Calculated properties

CpMo(CO)2(allyl)/N<sub>2</sub>H<sub>4</sub> thermal ALD process for Mo on Mo(321), doses: 10 Pa for 2 s then 100 Pa for 10 s, with 5 s purges by a mean-field microkinetic model on rev-vdW-DF2 (worse than guessing on published processes) (remark: this model missed its lab check; every site acts as a step edge in the model; the precursor already loosens a ligand as it lands; the model has no sink for the precursor's carbon, so any that stays limits growth; saturation is unsure, as dense layers rebuild the surface; self-limited growth, with solid C favoured) → net Mo loading per cycle at T = 400 °C 0.18 atoms/nm²
clean a-InGaZnO<sub>4</sub> slab, surface In atom (bonded to 4 O, and to O of the adsorbate; 1.1 Å below the adsorbate-free surface's top heavy atom) beside reacted acetic acid (split into C2H3O2 (on In and Zn) and H (on O)), θ = 0.86 nm⁻² by PBEsol ΔSCF on r2SCAN+rVV10 geometries (remark: its lab check passed, but had no case like this; one small patch, and a learned potential made the glass; its calibration, in a metal, may not carry over; other products may be lower) → In 3d5/2 XPS peak position on a binding-energy scale zeroed at the adsorbate-free surface's vacuum level and calibrated with one measured line 450.67 eV
SiOCH model surface of methylated a-SiO<sub>2</sub> (2.8 Si-CH<sub>3</sub>/nm², 1.4 OH/nm²), inhibitor layer of trichloro(propyl)silane (bound by Si(nPr)Cl3 + H* → SiC3H7Cl2* + HCl), in-plane cell area 1.45 nm² by ωB97M-V//r2SCAN+rVV10 (remark: r2SCAN+rVV10 missed its lab check on layers' densities and losses; another form might fill its gaps; one patch of a glass that a learned potential made; the slab may have a lower form; this layer may not form) → stepwise reaction energy per added molecule for a coverage increase from 0 to 0.7 molecules/nm² -0.78 eV, stepwise reaction energy per added molecule for a coverage increase from 0.7 to 1.4 molecules/nm² 0.54 eV
a-Si<sub>3</sub>N<sub>4</sub> with 4.3 NH<sub>2</sub>/nm² and 4.3 NH/nm², reaction N-H* + PH2(tBu) → N-PH2* + isobutane (PH2(tBu) = (tert-butyl)phosphine), in-plane cell area 1.16 nm² by HSE06-D3(BJ)//r2SCAN+rVV10 (remark: not checked against measurements; its edge-sharing tetrahedra may be unusually reactive; one patch of a glass that a learned potential made; the slab has a lower form) → final-state energy with products adsorbed, relative to reactants at infinite separation -0.67 eV, net reaction energy with reactants and products at infinite separation -0.29 eV, net reaction energy with reactants and products at infinite separation and the surface annealed -0.43 eV, energy of desorption of the volatile product 0.38 eV
monoclinic HfO<sub>2</sub> in P2<sub>1</sub>/c, hydrogen interstitial defect (H<sub>i</sub>), M<sub>tot</sub> = 1 μ_B at q = 0, M<sub>tot</sub> = 0 μ_B at q = -1 by HISS (remark: one charge is never the lowest (negative U); such values missed their lab check) → Franck–Condon relaxation energy in charge state 0 after a vertical transition from charge state -1 1.87 eV, Franck–Condon relaxation energy in charge state -1 after a vertical transition from charge state 0 2.13 eV
SiF4 adsorbed on Si(111), with one H on each top Si atom, coverage 0.87 per nm², intact by r2SCAN+rVV10 → surface preparation energy (distortion to the adsorption geometry) 0.00 eV, E<sub>def</sub>(adsorbate) 0.00 eV, ΔE<sub>int</sub> of the deformed adsorbate and slab -0.17 eV, E<sub>c</sub>^nl contribution to E<sub>ads</sub> -0.13 eV, ΔE<sub>ZPE</sub> on adsorption 0.01 eV, maximum harmonic frequency of the adsorbate 1023 cm-1
CH<sub>3</sub> on Ru(10-15), slab cell with a surface area of 1.35 nm² by optB88-vdW//rev-vdW-DF2 (remark: the surface itself rearranges; a forced packing, past saturation) → ΔE<sub>ads</sub> per adsorbate (mean, 14.8 nm^-2, negative = exothermic) -1.28 eV